DFT results

In2GaBi3 [Imm2] by PW91 (remark: doubtful) → DOS near EF (about ±0.2 eV) 0.092 states/eV per atom
hexagonal Hg₂Th [P6₃/mmc, No. 194] by GGA-PBEsol → DOS near EF (about ±0.2 eV) 0.524 states/eV per atom, G_Hill 38.17 GPa, Young's modulus E in the Hill approximation 100.5 GPa, second-order elastic constant C11 156.9 GPa, second-order elastic constant C12 90.89 GPa, second-order elastic constant C13 62.38 GPa
orthorhombic Ag₅Sn₂Zr [Pmm2, No. 25], +2% biaxial strain in the (100) plane, other dimensions held by LDA → DOS near EF (about ±0.2 eV) 0.441 states/eV per atom, strain energy 11.38 meV atom⁻¹, mean in-plane stress σ∥ (positive = tensile) 4.616 GPa
cubic AuMn [Pm3̄m, No. 221] by GGA-PBEsol (remark: not the ground state) → DOS near EF (about ±0.2 eV) 0.608 states/eV per atom, mean carrier speed at the Fermi energy 6.208 10⁵ m/s, spin polarisation in the vicinity of the Fermi level -48.35 %, largest single-site spin moment (m_max) 3.729 μB [expt.: AuMn (body-centred tetragonal, c/a < 1, P4/mmm): ordered moment 4.2 μB (for Mn)]
tetragonal Al₂CoCu [P4/mmm, No. 123], +3% uniaxial strain along [001] by GGA-PBE → DOS near EF (about ±0.2 eV) 0.386 states/eV per atom, mean carrier speed at the Fermi energy 5.358 10⁵ m/s, spin polarisation in the vicinity of the Fermi level 5.85 %, largest single-site spin moment (m_max) 0.461 μB, strain energy 2.347 meV atom⁻¹, uniaxial stress (tension positive) 2.083 GPa
tetragonal Al₂Ru [I4/mcm, No. 140], at 9 GPa by GGA-PBEsol → DOS near EF (about ±0.2 eV) 0.374 states/eV per atom
C15 CaPt₂ by TPSS → DOS near EF (about ±0.2 eV) 0.715 states/eV per atom
Ti2Ga [P63/mmc] by GGA-PBEsol → DOS near EF (about ±0.2 eV) 1.155 states/eV per atom